Simulation summary

Formula	Symmetry	Case	Method	Remark	Tungsten–phosphorus distance for the 4 closest phosphorus neighbors [Å]	W–P bond-stretching force constant (4 nearest P neighbours) [eV/Å²]
zinc-blende BP	F-43m	W on B's site, charge -1	HSE	from a small supercell, whose images affect the defect strongly	2.21	21.4